- trigonal PdAg (space group P3m1, No. 156): HSE06 hybrid DFT average volume per atom 16 A^3/atom
- rhombohedral AuLiF2 (space group R-3m, No. 166): r2SCAN meta-GGA average volume per atom 12 A^3/atom
- rhombohedral PbGaS (space group R-3m, No. 166): optPBE-vdW average volume per atom 27 A^3/atom
- monoclinic ZnCu2SiS2Se2 (space group C2, No. 5): PBEsol+U average volume per atom 19 A^3/atom
- triclinic ordered Mg0.5Zn0.5SiSb1.5P0.5 (space group P1, No. 1): r2SCAN meta-GGA average volume per atom 26 A^3/atom
- Mn2CoSn (space group F-43m), -1% biaxial strain in the (111) plane: r2SCAN meta-GGA average volume per atom 15 A^3/atom
- cubic CuPdLa2 (space group Fm-3m, No. 225): r2SCAN meta-GGA average volume per atom 25 A^3/atom
- orthorhombic NiPtCoMn (space group Pmmm, No. 47): DFT (PBEsol) average volume per atom 12 A^3/atom